DFT results

Ba2Mg7F18 (P-1)
functional: DFT (r2SCAN)
C45: 1.9 GPa
C46: -1.0 GPa
C56: 2.0 GPa

PtSe2O5 (C2/c)
functional: r²SCAN+rVV10
C11: 57.6 GPa
C12: 15.4 GPa
C13: 6.6 GPa
C22: 54.0 GPa
C23: 24.4 GPa
C33: 47.8 GPa

La3VO5(OH)3 (P21/m)
functional: r²SCAN+U
C11: 169 GPa
C12: 34.4 GPa
C13: 79.6 GPa
C22: 164 GPa
C23: 70.9 GPa
C33: 157 GPa

La6YIn2 (C2/m)
functional: DFT (r2SCAN)
C44: 27.2 GPa
C55: 18.5 GPa
C66: 27.1 GPa
C15: 0.7 GPa
C25: 1.6 GPa
C35: -1.3 GPa

Fe4Al3B2 (P4/mmm)
functional: DFT (r2SCAN)
C11: 381 GPa
C12: 103 GPa
C13: 85.5 GPa
C33: 386 GPa
C44: 139 GPa
C66: 137 GPa

ZnFe2F6 (P4_2/mnm)
functional: r²SCAN+U
C11: 131 GPa
C12: 102 GPa
C13: 94.9 GPa
C33: 185 GPa
C44: 34.8 GPa
C66: 83.6 GPa

monoclinic ReO2 (P2_1/c)
functional: DFT (r2SCAN)
C46: -75.1 GPa

Mg2Ir4AlSi3 (P-4m2)
functional: DFT (r2SCAN)
C11: 226 GPa
C12: 148 GPa
C13: 138 GPa
C33: 287 GPa
C44: 41.4 GPa
C66: 106 GPa

ScHf2Zr (Imm2)
functional: DFT (r2SCAN)
C44: 54.6 GPa
C55: 57.1 GPa
C66: 53.2 GPa

RuIrSi2 (Cm)
functional: DFT (r2SCAN)
C44: 84.2 GPa
C55: 155 GPa
C66: 102 GPa
C15: -53.6 GPa
C25: -1.8 GPa
C35: 0.1 GPa

MnRuAl2 (P4/mmm)
functional: DFT (r2SCAN)
C11: 260 GPa
C12: 102 GPa
C13: 93.2 GPa
C33: 254 GPa
C44: 123 GPa
C66: 147 GPa

BaZnAs2O7 (P2_1/c)
functional: DFT (r2SCAN)
C44: 33.1 GPa
C55: 37.8 GPa
C66: 41.3 GPa
C15: -9.9 GPa
C25: -10.4 GPa
C35: 5.5 GPa

MnIr5Ga4 (P4/mmm)
functional: DFT (r2SCAN)
C11: 358 GPa
C12: 186 GPa
C13: 177 GPa
C33: 358 GPa
C44: 89.9 GPa
C66: 101 GPa

C13H11NO5 (P-1)
functional: r²SCAN+rVV10
C24: -3.0 GPa
C25: -0.4 GPa
C26: -0.8 GPa
C34: 4.9 GPa
C35: -1.7 GPa
C36: 0.3 GPa

LaRh2As (Cmcm)
functional: DFT (r2SCAN)
C44: 49.4 GPa
C55: 71.2 GPa
C66: 44.2 GPa

Sr3In4Pb (Cmcm)
functional: DFT (r2SCAN)
C44: 23.7 GPa
C55: 27.1 GPa
C66: 22.9 GPa